r²SCAN+rVV10 predicts that the band of the C-C stretch of CH3 bonded to C (the 3rd highest in wavenumber of 3 such; 2 modes per cell) at the reacting site after the step N-H* + Mo(NtBu)2(NMe2)2 → N-Mo(NtBu)2(NMe2)* + HNMe2 on β-Si3N4(0001) with 6.0 NH2/nm² and 6.0 NH/nm² (cell area 1.5 nm²) (remark: not checked against measurements; the product may have lower forms) has an integrated IR absorption intensity per cell, polarised along the surface normal of 0.5 km/mol. HSE06 on r²SCAN geometries predicts that Au_Ga substitutional defect in the Ga core of a 60° full dislocation in cubic GaAs (F-43m, no. 216) (Burgers vector 1/2⟨110⟩, line along ⟨110⟩, glide plane (111), core structure: glide set, with a 5/7 ring and a single period, one defect per 16.0 Å of line) (remark: not checked against measurements) has an equilibrium charge state q at the dislocation core for EF = E_VBM + Eg/2 of -2 e, a ground-state charge of the defect in bulk material away from the dislocation, EF at the middle of the band gap of -1 e, a +1/0 charge-state transition energy in the bulk crystal, away from the dislocation, referenced to the bulk valence band edge of 0.02 eV, a 0/-1 charge-state transition energy in the bulk crystal, away from the dislocation, referenced to the bulk valence band edge of 0.36 eV and a -1/-2 charge-state transition energy in the bulk crystal, away from the dislocation, referenced to the bulk valence band edge of 0.70 eV. HSE06 gives zinc replacing boron in cubic BN (charge 0, spin 1/2, about C3v symmetry, nucleus: B with 4 N at 1.56 to 1.57 Å, 2.78 Å from the atom with the most spin, mean of 3 alike) (remark: in a test radical the isotropic part was over 25% off the all-electron value) a ¹¹B isotropic HFCC of -3.53 MHz and a b(¹¹B) (A∥ = a + 2b) of 0.54 MHz. rev-vdW-DF2 predicts that the band of the N-C stretch of CH2 bonded to C and N (mixed with the N-C stretch of CH3 bonded to N; 2 modes per cell) at the reacting site after the step N-H* + Hf(NEtMe)4 → N-Hf(NEtMe)3* + HNEtMe on NH2/H-terminated AlN(10-10) (one NH2 on each surface Al, one H on each surface N) (cell area 0.9 nm²) (remark: the product may have lower forms) has a mean bond distance of the stretching bonds of 1.458 Å.